Relaxed structures from a DFT study of interstitial O near the interface of orthorhombic Hf0.5Zr0.5O2(100) on amorphous SiO2

They can include metastable forms and reference structures, such as a clean host or a free molecule. Learned potentials proposed many of the starting structures, and made any amorphous part.

A periodic cell (Hf50O349Si74Zr50), relaxed in HSE06:
523
Lattice="11.3553 11.343 0 -11.2586 11.343 0 0 0 25.8547" pbc="T T T"
O -1.617 7.967 0.023
O -1.551 19.379 0.023
O -0.107 10.218 0.054
O 2.963 17.359 0.101
O -0.035 21.586 0.074
O 2.877 5.991 0.172
O -6.339 7.63 0.226
O 4.94 7.641 0.235
O -4.611 12.35 0.158
O 6.794 12.398 0.188
O 0.344 6.763 0.32
O -4.036 8.842 0.266
O 7.267 8.822 0.269
O -2.064 13.046 0.334
O 9.364 13.218 0.287
O -8.841 10.92 0.39
O 2.44 10.902 0.377
O -6.386 15.461 0.42
O 4.979 15.498 0.393
O 0.325 18.02 0.417
Zr -2.067 15.37 0.819
Hf 1.093 4.957 0.949
Zr -2.194 4.114 0.961
Zr 2.443 13.128 0.98
Zr -8.835 13.178 0.953
Hf -7.736 9.297 1.077
Hf 3.558 9.276 1.053
Zr -0.01 8.566 1.217
Hf 1.381 16.372 1.167
Zr 0.051 19.925 1.227
Zr 4.649 5.827 1.303
Zr -4.479 10.678 1.295
Zr 6.841 10.671 1.292
Zr 4.715 17.19 1.293
Hf -3.076 7.391 1.41
Hf -0.812 11.888 1.44
Hf 10.519 11.941 1.444
Hf -5.336 14.118 1.36
Hf 5.959 14.126 1.361
Hf -3.012 18.718 1.426
O -0.398 3.702 1.849
O -2.526 10.682 1.79
O 8.799 10.748 1.762
O -7.023 12.941 1.797
O 4.287 12.986 1.806
O -0.287 15.129 1.796
O -4.711 6.202 1.879
O 1.863 8.453 1.895
O -4.671 17.556 1.853
O 1.927 19.757 1.88
O 2.019 3.412 2.436
O -5.995 10.06 2.411
O 5.323 10.093 2.416
O -3.551 14.67 2.407
O 7.715 14.671 2.439
O 0.941 1.091 2.467
O 0.955 12.413 2.463
O 2.06 14.688 2.516
O 3.109 16.871 2.516
O -2.417 5.599 2.595
O -1.403 7.913 2.572
O -2.395 17.006 2.638
O -1.336 19.281 2.576
O 3.216 5.59 2.672
O -7.139 7.85 2.674
O 4.154 7.927 2.668
O -0.281 10.206 2.706
O -4.783 12.355 2.747
O -0.216 21.568 2.695
O 6.522 12.368 2.755
O 0.71 6.151 2.937
O -3.823 8.659 2.983
O 7.497 8.7 2.961
O -8.29 10.713 3.033
O 3.013 10.772 3.028
O -5.956 15.389 2.999
O 5.308 15.453 2.981
O 0.763 17.512 3.004
O -1.512 1.629 3.107
O -1.465 12.989 3.085
Zr 0.263 2.851 3.62
Zr 2.427 7.326 3.625
Zr -6.671 11.848 3.618
Zr 4.645 11.851 3.624
Zr 0.266 14.182 3.61
Zr -4.179 16.456 3.633
Zr -4.241 5.121 3.66
Zr -2.05 9.681 3.739
Zr 9.272 9.7 3.728
Zr 2.467 18.687 3.653
Hf 3.441 4.079 4.019
Hf -0.994 6.294 4.023
Hf -5.652 8.581 3.976
Hf 5.658 8.588 3.967
Hf -10.047 10.893 3.993
Hf 1.255 10.882 3.99
Hf -3.31 13.168 4.009
Hf 8 13.154 4.027
Hf 3.475 15.403 4.014
Hf -0.978 17.651 4.034
O -0.954 4.243 4.527
O -5.467 6.533 4.488
O 5.852 6.54 4.473
O 1.271 8.8 4.513
O -3.191 11.113 4.532
O 8.114 11.107 4.537
O -7.746 13.331 4.463
O 3.59 13.35 4.49
O -0.91 15.591 4.524
O 1.319 20.148 4.504
O 0.516 1.29 5.033
O -6.231 10.342 5.029
O 5.074 10.346 5.033
O 0.565 12.629 5.028
O 2.765 5.818 5.124
O -1.723 8.086 5.065
O -3.949 14.907 5.051
O 7.348 14.904 5.056
O 2.84 17.148 5.068
O -1.684 19.443 5.064
O 1.693 3.553 5.23
O -2.827 5.823 5.226
O 1.734 14.894 5.248
O -7.356 8.079 5.275
O 3.963 8.081 5.269
O -0.583 10.376 5.279
O -5.058 12.642 5.337
O -2.772 17.165 5.254
O -0.527 21.723 5.275
O 6.258 12.636 5.354
O 0.203 6.538 5.713
O -4.323 8.83 5.667
O 6.977 8.829 5.671
O -8.816 11.101 5.711
O 2.49 11.103 5.712
O -2.072 13.375 5.741
O -6.561 15.61 5.71
O 4.744 15.607 5.712
O 0.258 17.894 5.726
O 9.228 13.376 5.756
Zr -2.194 4.083 6.304
Zr 4.586 6.346 6.28
Zr 0.085 8.632 6.274
Zr -4.444 10.897 6.284
Zr 6.862 10.887 6.295
Zr -8.944 13.149 6.287
Zr 2.36 13.149 6.291
Zr -2.148 15.424 6.308
Zr 4.635 17.68 6.286
Zr 0.127 19.978 6.282
Hf -3.176 7.431 6.596
Hf -7.648 9.688 6.619
Hf 3.657 9.686 6.614
Hf -0.89 11.981 6.611
Hf 10.417 11.983 6.615
Hf -3.135 18.774 6.601
Hf 1.374 5.141 6.657
Hf -5.394 14.228 6.661
Hf 5.907 14.225 6.67
Hf 1.409 16.481 6.653
O -4.876 6.254 7.116
O 1.929 8.58 7.136
O -4.829 17.596 7.119
O 1.973 19.931 7.137
O -0.357 3.998 7.171
O -2.626 10.854 7.181
O 8.682 10.855 7.185
O -7.119 13.105 7.189
O 4.183 13.108 7.204
O -0.309 15.348 7.177
O 0.83 1.144 7.591
O -1.407 7.967 7.643
O 0.876 12.489 7.595
O -1.36 19.311 7.645
O 3.154 5.673 7.69
O -5.894 10.249 7.65
O 5.409 10.25 7.657
O -3.629 14.79 7.716
O 7.674 14.791 7.719
O 3.185 17.024 7.667
O -2.53 5.702 7.843
O -0.269 10.229 7.83
O -0.223 21.573 7.83
O 1.993 3.406 7.934
O -7.034 7.996 7.873
O 4.276 7.996 7.87
O 2.037 14.752 7.949
O -2.484 17.045 7.858
O -4.732 12.518 7.981
O 6.569 12.518 7.996
O 0.766 6.287 8.335
O -3.78 8.586 8.321
O 7.526 8.594 8.323
O 0.811 17.628 8.343
O -1.53 1.778 8.419
O -8.23 10.841 8.368
O 3.073 10.84 8.369
O -1.481 13.125 8.413
O -6.007 15.32 8.415
O 5.293 15.331 8.418
Zr 0.183 2.898 8.948
Zr -4.362 5.235 8.915
Zr 2.508 7.446 8.878
Zr -2.079 9.75 8.886
Zr 9.228 9.752 8.89
Zr -4.314 16.575 8.916
Zr 2.551 18.786 8.879
Zr -6.507 11.997 8.96
Zr 4.793 11.995 8.968
Zr 0.231 14.24 8.955
Hf -10.078 10.833 9.147
Hf 1.226 10.838 9.147
Hf -1.089 6.433 9.179
Hf -1.041 17.775 9.185
Hf 3.432 4.052 9.345
Hf -5.596 8.721 9.288
Hf 5.709 8.723 9.29
Hf -3.319 13.283 9.352
Hf 7.985 13.286 9.356
Hf 3.478 15.389 9.357
O -5.594 6.629 9.686
O 5.718 6.632 9.686
O 1.225 8.788 9.653
O 1.27 20.126 9.657
O -0.985 4.373 9.823
O -0.929 15.716 9.834
O -2.994 11.297 9.972
O 8.317 11.299 9.981
O -7.71 13.328 9.992
O 3.595 13.329 10.003
O 0.652 1.231 10.094
O 0.692 12.575 10.106
O -1.694 8.173 10.229
O -6.125 10.487 10.239
O 2.792 17.184 10.249
O -1.649 19.516 10.231
O 2.742 5.843 10.25
O 5.171 10.485 10.251
O -2.884 5.992 10.4
O -0.582 10.395 10.363
O -3.943 15.065 10.409
O 7.358 15.068 10.41
O -2.834 17.331 10.406
O -0.533 21.739 10.365
O 3.902 8.217 10.543
O 1.615 3.56 10.617
O -7.406 8.22 10.551
O -5.052 12.815 10.631
O 6.254 12.815 10.643
O 1.664 14.901 10.636
O -4.271 8.981 10.937
O 7.032 8.983 10.941
O 0.021 6.575 11.004
O -6.583 15.67 11.04
O 0.066 17.918 11.014
O -2.138 2.236 11.141
O -9.03 10.863 11.116
O 2.28 10.868 11.118
O -2.085 13.575 11.138
O 4.719 15.67 11.052
Zr 4.465 6.423 11.441
Zr 0.136 8.684 11.441
Zr 4.511 17.77 11.446
Zr 0.179 20.029 11.448
Zr -2.26 4.3 11.493
Zr -9.076 12.91 11.506
Zr 2.228 12.912 11.52
Zr -2.207 15.64 11.497
Zr -4.561 10.984 11.681
Zr 6.738 10.987 11.693
Hf -1.265 11.775 11.666
Hf 10.028 11.772 11.664
Hf 1.24 5.284 11.843
Hf -3.065 7.582 11.832
Hf -3.021 18.922 11.831
Hf 1.283 16.626 11.857
Hf -5.346 14.41 12.105
Hf 5.957 14.412 12.118
O -4.916 6.413 12.151
O 6.39 6.402 12.152
O 1.825 8.264 12.283
Hf -7.957 9.524 12.322
Hf 3.36 9.521 12.306
O 1.865 19.612 12.295
O -0.436 4.015 12.503
O -0.391 15.354 12.527
O 0.273 1.504 12.59
O -2.846 11.149 12.59
O 8.451 11.156 12.6
O 0.325 12.85 12.608
O 3.012 5.837 12.823
O 3.052 17.194 12.828
O -1.407 8.209 12.878
O -0.334 10.353 12.94
O -1.368 19.551 12.879
O -0.306 21.698 12.943
O -2.522 5.831 12.989
O -7.792 12.353 12.961
O 3.51 12.367 12.979
O -2.475 17.172 12.99
O -6.139 10.418 13.079
O 5.162 10.425 13.088
O -5.177 12.634 13.133
O 6.123 12.638 13.148
O -6.684 7.77 13.181
O 4.625 7.767 13.17
O -3.802 15.18 13.225
O 7.504 15.185 13.227
O 1.895 3.297 13.255
O 1.944 14.646 13.281
Si 0.283 2.89 13.396
Si 0.334 14.233 13.422
O -4.009 8.321 13.522
O 7.292 8.314 13.522
Si -5.192 7.275 13.565
Si 6.112 7.266 13.563
O -6.727 14.782 13.561
O 4.582 14.793 13.578
O 0.808 5.871 13.762
Si -6.47 11.873 13.777
Si 4.829 11.877 13.793
O 0.851 17.217 13.774
Si -0.96 9.301 14.017
Si -0.936 20.647 14.02
Si -3.49 5.187 14.143
Si -3.442 16.525 14.142
O -8.604 9.886 14.185
O 2.718 9.878 14.171
Si 2.281 6.143 14.313
Si 2.324 17.502 14.322
Si 3.164 3.528 14.369
Si 3.217 14.885 14.39
O -4.812 6.059 14.608
O -4.766 17.395 14.609
O -0.271 2.699 14.849
O 0.319 8.744 14.813
O 0.343 20.1 14.822
O -0.207 14.031 14.879
O -2.083 9.615 15.135
O 9.183 9.608 15.126
O 2.894 4.904 15.16
O 2.54 7.458 15.186
Si 1.887 8.947 15.174
O 2.95 16.269 15.17
O 2.566 18.818 15.201
Si 1.91 20.306 15.191
O -6.508 12.028 15.402
O 4.793 12.033 15.419
O -2.62 5.009 15.488
O -8.405 13.71 15.456
O 2.917 13.737 15.495
O -2.567 16.349 15.484
O -10.924 11.655 15.967
O 0.418 11.655 16.012
Si -0.249 1.793 16.184
Si -0.199 13.124 16.215
Si -7.176 13.183 16.357
Si 4.149 13.195 16.385
O -1.778 7.364 16.459
O -6.22 14.498 16.532
O -1.759 18.711 16.462
Si -2.064 8.955 16.629
O -1.756 12.935 16.598
O 9.555 12.966 16.59
O 5.126 14.495 16.554
Si -2.07 20.299 16.625
Si -1.9 5.78 16.73
O 1.807 9.562 16.689
Si -1.869 17.126 16.734
O 1.807 20.93 16.705
O -0.505 5.025 17.051
O -0.477 16.371 17.078
Si 0.56 21.866 17.144
Si 0.577 10.5 17.162
O 0.553 2.659 17.287
O 0.572 13.994 17.336
O -3.788 14.408 17.32
O -3.486 9.162 17.425
O 7.765 9.154 17.428
O -0.824 9.685 17.395
O 7.545 14.404 17.388
O -0.837 21.046 17.382
Si -5.246 14.915 17.752
Si 6.084 14.925 17.782
O -7.623 12.75 17.858
O 3.711 12.77 17.892
Si -2.579 13.512 17.857
Si 8.772 13.514 17.885
Si -0.208 3.825 18.112
O -2.678 5.567 18.114
Si -0.204 15.166 18.141
O -2.666 16.919 18.106
O -5.196 16.487 18.157
O 6.141 16.506 18.156
O 0.908 11.307 18.528
O -10.54 11.391 18.494
O -1.542 3.1 18.716
O -3.186 12.276 18.682
O 8.215 12.255 18.707
O -1.556 14.445 18.706
Si -4.185 8.921 18.892
Si 7.046 8.914 18.892
Si -3.972 5.812 19.011
O -5.729 14.071 19.04
Si -3.957 17.15 19.007
O 5.584 14.11 19.08
O -5.795 9.081 19.174
O 5.433 9.057 19.187
O 0.684 4.348 19.323
O -3.971 7.384 19.29
O 7.274 7.379 19.288
Si -7.047 13.187 19.328
Si 4.28 13.205 19.368
O 0.668 15.673 19.375
O 1.262 6.916 19.705
O 1.385 18.214 19.675
O -3.456 9.945 19.907
O 7.749 9.952 19.91
O 0.697 20.699 19.936
Si 0.333 10.966 20
Si -2.793 11.41 19.982
Si 8.506 11.368 20.017
Si 0.36 22.26 19.971
O 0.537 9.388 20.132
O -1.215 11.3 20.081
O -6.624 11.858 20.112
O 4.733 11.881 20.148
O 10.06 11.112 20.2
O -3.864 5.061 20.429
Si 1.171 5.443 20.371
O -8.163 8.698 20.385
O 3.068 8.726 20.434
O -7.99 14.007 20.376
O 3.336 14.002 20.434
O -3.817 16.407 20.424
Si 1.192 16.777 20.397
Si 1.652 19.571 20.516
Si 1.533 8.24 20.601
Si -6.566 8.802 20.594
Si 4.673 8.794 20.619
O 2.646 5.107 20.904
O 2.63 16.403 20.991
O -10.265 11.72 21.148
O 1.044 11.805 21.164
O -6.183 15.666 21.24
O -6.041 7.464 21.341
O -3.279 12.214 21.267
O 8.031 12.218 21.28
O 5.101 15.715 21.262
Si 3.553 3.897 21.424
O 5.183 7.449 21.367
Si 3.596 15.236 21.489
O 0.2 5.506 21.671
O 5.05 9.939 21.704
O -6.22 9.95 21.686
Si -6.593 11.509 21.695
Si 4.722 11.508 21.727
Si -4.678 15.946 21.707
Si 6.619 15.957 21.71
O 0.195 16.949 21.665
O 1.127 19.354 22.038
O 1.063 7.927 22.121
O -4.015 14.595 22.264
O 7.26 14.591 22.262
O -8.006 11.737 22.384
O 3.306 11.768 22.398
Si -4.032 12.999 22.421
Si 7.282 12.997 22.44
O -5.542 12.437 22.489
Si -9.578 11.955 22.574
Si 1.736 12.008 22.595
O 5.792 12.392 22.551
O -4.79 5.771 22.846
Si 0.456 6.602 22.844
O -4.762 17.107 22.836
Si 0.502 18.062 22.807
Si -5.803 7.037 22.886
Si 5.464 7.013 22.902
O 3.315 3.654 23.013
O 3.41 15.005 23.09
O 1.366 2.088 23.158
O 1.44 13.475 23.211
O 4.154 18.067 23.616
O -0.905 6.742 23.695
O 4.095 6.664 23.668
O -10.075 10.888 23.698
O 1.221 10.911 23.684
O -0.837 18.269 23.683
O -5.102 8.223 23.758
O 6.175 8.204 23.764
O -3.232 12.68 23.789
O 8.127 12.738 23.799
O 1.663 17.653 23.831
O 1.619 6.197 23.872
Si 2.474 2.827 24.127
Si 2.547 14.188 24.203
Si 2.901 18.324 24.633
Si 2.833 6.926 24.677
O -1.24 15.122 24.851
O 3.34 13.046 25.005
O -7.97 13.071 24.966
O 2.667 8.454 25.171
O 2.733 19.833 25.175
Si -1.117 6.427 25.286
Si -5.411 8.668 25.261
Si 5.889 8.661 25.268
Si -10.15 11.08 25.283
Si 1.128 11.073 25.271
Si -3.398 13.17 25.29
Si 7.982 13.234 25.302
O -0.432 16.196 25.3
Si -1.059 17.874 25.253
O 1.849 3.566 25.484
O -0.631 4.784 25.542
O 1.961 14.905 25.603
O -6.101 10.077 25.654
O 5.224 10.088 25.652
O -3.881 14.666 25.658
O 7.497 14.735 25.661
O 0.598 1.202 25.799
O -2.664 5.884 25.84
O 0.614 12.528 25.804
O -2.52 17.241 25.847
